Calculated properties

Within r2SCAN, Sr3YAu4Al4 in Pm, No. 6 is found to have an average nearest-neighbor distance around Sr (CN = 16) of 3.470 angstrom and an average nearest-neighbor distance around Y (CN = 16) of 3.407 angstrom.